rigid-ion Morse (force field) gives SiO2 [Pnma] (at 8 GPa) (remark: doubtful: it includes the strain energy of another functional's geometry) a ΔH relative to Ibam of -491.1 meV atom⁻¹.